DFT results

According to r2SCAN+U, Ge1 O6 Sc2 Zn1 in P-1 has a V/N of 11.1 Å3/atom.
According to r2SCAN+U, Ca1 F7 Ni1 Y1 in P21 has a formation energy from the elements of -3.73 eV atom⁻¹.
According to DFT (r2SCAN), a (001)-oriented surface of Hf2 N1 Ti1 in Immm has an electron work function of 3.42 eV.
According to DFT (r2SCAN), a (231)-oriented surface of Fe1 Ni4 in I4/m has an electron work function of 4.52 eV. As measured, Fe1 Ni4 (Fm-3m) has a work function of 5 eV.
At the DFT (r2SCAN) level, Lu2BeO4 in I4/mmm shows a formation energy from the elements of -3.40 eV atom⁻¹.
According to r2SCAN+U, Ni1 O4 Sc2 in Fd-3m has a magnetization M of 0.00 μB per atom.
At the r2SCAN+U level, Mn1 O3 Y1 in P63cm shows a bulk modulus B of 165 GPa.
At the DFT (r2SCAN) level, As1 Fe1 Ge2 in R3m shows a modulus of rigidity (G) of 25 GPa and a Young's modulus of elasticity of 66 GPa.